First-principles data

first intermediate in the aqueous cleavage of the Al-O bond of AlF2(H2O)-OAl(OH)2(H2O) (a cluster model of Al2O3) by H2O2 (keeping its O-O bond), 3 further explicit waters, etchant at 1 mol/L, a path on which the metal first binds the new group; at this point: with the bond whole and a new group other than water on the metal; ωB97M-V/SMD//B3LYP-D4; Wiberg index of the scissile Al–O bond to the leaving group 0.38; IAO-derived charge of the aluminum center 1.51 e; intrinsic atomic orbital (IAO) charge of the departing oxygen -0.89 e
the fourth transition state in the aqueous cleavage of the Al-O bond of Al(OH)2(H2O)-OSi(OH)3 (a cluster model of a silicate of Al) by H2O2 (keeping its O-O bond), 3 further explicit waters, etchant at 1 mol/L, a path on which the metal first binds the new group; at this point: Al-O breaks; ωB97M-V/SMD//B3LYP-D4; Wiberg index of the scissile Al–O bond to the leaving group 0.14; IAO-derived charge of the aluminum center 1.51 e; intrinsic atomic orbital (IAO) charge of the departing oxygen -0.88 e
first intermediate in the aqueous cleavage of the Al-O bond of Al(OH)2(H2O)-OSi(OH)3 (a cluster model of a silicate of Al) by oxalic acid, 3 further explicit waters, etchant at 1 mol/L, a path on which the metal first binds the new group; at this point: with the bond whole and a new group other than water on the metal; ωB97M-V/SMD//B3LYP-D4; Wiberg index of the scissile Al–O bond to the leaving group 0.53; IAO-derived charge of the aluminum center 1.46 e; intrinsic atomic orbital (IAO) charge of the departing oxygen -1.06 e
second intermediate in the aqueous cleavage of the Al-O bond of Al(OH)2(H2O)-OAl(OH)2(H2O) (a cluster model of Al2O3) by oxalic acid, 3 further explicit waters, etchant at 1 mol/L, a path on which the metal first binds the new group; at this point: with the bond whole and a new group other than water on the metal; ωB97M-V/SMD//B3LYP-D4; Wiberg index of the scissile Al–O bond to the leaving group 0.41; IAO-derived charge of the aluminum center 1.47 e; intrinsic atomic orbital (IAO) charge of the departing oxygen -0.91 e
second transition state in the aqueous cleavage of the Al-O bond of Al(OH)2(H2O)-OSi(OH)3 (a cluster model of a silicate of Al) by oxalic acid, 3 further explicit waters, etchant at 1 mol/L, a path on which the metal first binds the new group; at this point: Al-O forms; ωB97M-V/SMD//B3LYP-D4; Wiberg index of the scissile Al–O bond to the leaving group 0.58; IAO-derived charge of the aluminum center 1.51 e; intrinsic atomic orbital (IAO) charge of the departing oxygen -1.06 e; Al-O Wiberg bond order (forming bond) 0.06
third transition state for cleavage of the Al–O bond in the Al2O3 cluster model Al(OH)F(H2O)-OAl(OH)2(H2O) by HF2⁻ in aqueous solution, 3 further explicit waters, etchant at 1 mol/L, a path on which the metal first binds the new group; at this point: Al-O breaks; ωB97M-V/SMD//B3LYP-D4; Wiberg index of the scissile Al–O bond to the leaving group 0.08; IAO-derived charge of the aluminum center 1.55 e; intrinsic atomic orbital (IAO) charge of the departing oxygen -0.92 e
the first transition state in the aqueous cleavage of the Al-O bond of [Al(OH)3-OSi(OH)3]⁻ (a cluster model of a silicate of Al) by H3PO4, 3 further explicit waters, etchant at 1 mol/L, a path on which the metal first binds the new group; at this point: Al-O forms; ωB97M-V/SMD//B3LYP-D4; Wiberg index of the scissile Al–O bond to the leaving group 0.57; IAO-derived charge of the aluminum center 1.50 e; intrinsic atomic orbital (IAO) charge of the departing oxygen -1.07 e; Al-O Wiberg bond order (forming bond) 0.15
TS2 (AlF2(H2O)-OAl(OH)2(H2O) + HF, Al–O cleavage, Al2O3 cluster model, aq.), 3 further explicit waters, etchant at 1 mol/L, a path on which the metal first binds the new group; at this point: Al-O breaks; ωB97M-V/SMD//B3LYP-D4; Wiberg index of the scissile Al–O bond to the leaving group 0.11; IAO-derived charge of the aluminum center 1.57 e; intrinsic atomic orbital (IAO) charge of the departing oxygen -0.92 e